Simulation summary

compound  symmetry  method  remark  result
triclinic CsGeS5Ta  P-1, No. 2  r2SCAN+rVV10 shifted to the HSE06 gap  -  α at 589 nm (direct transitions only) 11 per μm
triclinic F6FeSn2  P-1, No. 2  r2SCAN+U+rVV10  -  √⟨u_a²⟩ of F at 298 K 0.145 angstrom; F rms displacement from equilibrium along b, ⟨u_b²⟩^(1/2), at 298 K 0.134 angstrom; rms displacement of F along c at 298 K 0.135 angstrom
triclinic AuNbV  P-1, No. 2  DFT (r2SCAN)  -  Vzz(Au) 13.6 ×10²¹ V/m²; EFG asymmetry parameter η at the Au site 0.86; abs(CQ) for Au 179 MHz; highest NQR transition frequency for Au 100 MHz
Ba3Nb2O8(0001)/AlN(10-10)  -  r2SCAN+rVV10 with HSE06 band edges  this method missed its lab check  conduction-band offset (film minus the substrate) -2.82 eV
RbNaBiF6  P-31c  DFT (r2SCAN)  -  dNN(Bi–F) 2.14 angstrom; dNN(Na–F) 2.31 angstrom; dNN(Rb–F) 2.84 angstrom
monoclinic AuBa3Ga  C2/m, No. 12  DFT (r2SCAN)  -  abs(CQ) for Ga 19.0 MHz; highest NQR transition frequency for Ga 9.59 MHz
tetragonal Fe5Si3U  P4/mmm, No. 123  DFT (r2SCAN)  -  local magnetic moment on U -2.28 μ_B
orthorhombic Ag2AuBaMg  Imm2, No. 44  DFT (r2SCAN)  -  EFG asymmetry parameter η at the Mg site 0.07
rhombohedral Bi2Se6Sn3  R-3m, No. 166  HSE06+SOC  -  c-axis electrical conductivity per relaxation time σ/τ of the undoped material at room temperature 0.52 ×10¹⁸ per Ω m s; c-axis electrical conductivity per relaxation time σ/τ of the undoped material at 600 K 1.9 ×10¹⁸ per Ω m s; c-axis electrical conductivity per relaxation time σ/τ of the undoped material at 900 K 3.1 ×10¹⁸ per Ω m s
MnCoAs  Pnma  r2SCAN+SOC  -  magnetocrystalline anisotropy energy per unit volume 0.093 MJ/m³; magnetocrystalline anisotropy energy 0.012 meV per magnetic atom; magnetocrystalline anisotropy field μ₀H_A 0.26 T; magnetic hardness parameter κ 0.38; upper limit of the energy product 132 kJ/m³
triclinic Mn5NaS8  P1, No. 1  r2SCAN shifted to the HSE06 gap  -  theoretical absorption onset relative to the band gap 0.16 eV; lowest photon energy with direct absorption coefficient α_dir ≥ 10 μm⁻¹ 1.26 eV; α at 589 nm (direct transitions only) 32 per μm; limiting efficiency of a 0.5-micrometre-thick solar cell based on the direct absorption spectrum 24.5 %
cubic Ba2O6ReTb  Fm-3m, No. 225  DFT (r2SCAN)  With all its spins parallel, the crystal lies 12 meV per spin above this order in r2SCAN, which is far more than in the model. So its spins don't follow the model, and none of these values can be relied on  θCW without 4f moments 49 K